crystal & symmetry & method & imaginary part of the interband dielectric function averaged over 800–2500 nm & average C$_{abs}$/V of a small sphere in water (λ = 700–1350 nm) [μm² per μm³] & average C$_{abs}$/V of a small sphere in water (λ = 400–700 nm) [μm² per μm³] \\
\hline
Sc$_{5}$SiSe$_{4}$ & I4/m & r2SCAN & 6.5 & 17.8 & 15.8 \\
Sc$_{5}$Co$_{2}$In$_{4}$ & Pbam & r2SCAN & 29.9 & 5.7 & 14.2 \\
NbB$_{3}$ & C2/c & r2SCAN & 48.1 & 4.6 & 16.1 \\
SrIr$_{3}$Ga$_{2}$ & P6/mmm & r2SCAN & 39.9 & 3.3 & 24.2 \\
Zr$_{2}$Co$_{3}$Ge$_{4}$ & Cmce & r2SCAN & 36.5 & 5.3 & 12.3 \\
YCu$_{2}$Ge$_{2}$ & I4/mmm & r2SCAN & 27.4 & 5.7 & 16.3 \\
Sc$_{4}$CSb$_{2}$ & I4/mmm & r2SCAN & 20.9 & 10.1 & 11.9 \\
HfMnGe & P$\bar{6}$2m & r2SCAN & 27.1 & 4.7 & 14.3 \\
La$_{2}$CoSn$_{4}$ & Amm2 & r2SCAN & 31.5 & 4.8 & 14.5 \\
Co5Ni3 & Cmmm & r2SCAN & 37.5 & 3.7 & 12.2 \\
CuV$_{2}$Te$_{4}$ & Pm & r2SCAN & 11.8 & 6.5 & 13.0 \\
Zr6C5 & C2/m & r2SCAN & 17.9 & 7.09 & 14.3 \\